SnTaO3F (Cc) / r²SCAN / cell volume per atom 14.4 A^3/atom
Ti2SbS (P63/mmc) / r²SCAN / electron-phonon resistivity at 300 K 32.6 micro-ohm cm
CeCu2P2 (P-3m1), temperature: 600, doping: 21 / r²SCAN / two-signed thermoelectric power at T = 600 K -258 μV K⁻¹
LiSrSb (Pnma) / r²SCAN+rVV10, averaged at 300 K / average effective mass of holes 0.35 m0
LaAlSn (P-6m2) / r²SCAN / cell volume per atom 26.8 A^3/atom
Cs2PdSe2 (Ibam) / HSE / theoretical electronic band gap 0.00 eV
Cs3Bi2Br9 (P-3m1) / r²SCAN+rVV10 / net magnetization 0.00 μB/atom
Cs2PbGeBr6 (Fm-3m) / HSE / theoretical minimum direct band gap 1.49 eV
LiTlI2 (P63/mmc) / r²SCAN+rVV10 / calculated density 5.74 g/cm³ / cohesive energy Ec 2.72 eV per atom
Al2SnS4 (I422) / r²SCAN / cell volume per atom 22.6 A^3/atom
ThMg2 (Fd-3m) / isotropic Eliashberg theory in PBEsol / superconducting transition temperature from isotropic Eliashberg theory 1.3 K
BaNiP2 (Cmcm) / r²SCAN, from the Fermi surface / mean plasma frequency 0.34 eV